Calculated properties

Task: estimate the r²SCAN+rVV10//rev-vdW-DF2 result for Mo(N(CH3)2)4 adsorbed on Si-terminated tetragonal MoSi2(112) precovered with 6.1 Cl per nm² (supercell area of 1.65 nm²) (remark: the same calculation in rev-vdW-DF2 missed its lab check on clean surfaces; the surface itself rearranges; includes a transfer of charge that depends on the cell, and is probably overstated; an adsorbed state may be short-lived; the search may have missed a lower arrangement of the layer; may include a further rebuilding of the surface; the clean surface was searched harder than the layer; it binds differently on the clean surface).
Answer: E_ads − E_ads(clean surface), positive if weaker 1.32 eV